Within hybrid DFT (HSE06), Co3IrN (Pm-3m) is found to have a theoretical energy gap of 0.00 eV.

Al₃MoC₄ (#166) was studied in HSE03, where its theoretical energy gap equals 0.00 eV.

Sr₂Ca₄SeTe₅ (#12) (+2% uniaxial strain along [010]) was studied in hybrid DFT (HSE06), where its theoretical energy gap equals 2.32 eV.

CaMgAsO₄F (#15) was studied in mBJ, where its theoretical energy gap equals 6.72 eV.

Mo₂Ru₇Co (#156) was studied in DFT-LDA, where its theoretical energy gap equals 0.00 eV.

NaRuBiSbO6 (R3) (-1.2% biaxial strain in the (0001) plane) was studied in hybrid DFT (HSE06), where its theoretical energy gap equals 0.00 eV.

Ir3NiSi2 (I-42d) was studied in DFT (PBEsol), where its theoretical energy gap equals 0.00 eV.

Ni₂InSn₃ (#132) was studied in WC, where its theoretical energy gap equals 0.00 eV.